Compound	Symmetry	Method	Result
rhombohedral BiAsTeSe$_2$	R3m	optB86b-vdW	formation energy per atom -0.2 eV/atom
hexagonal GdB$_2$	P6/mmm	r2SCAN meta-GGA	bulk modulus B 150 GPa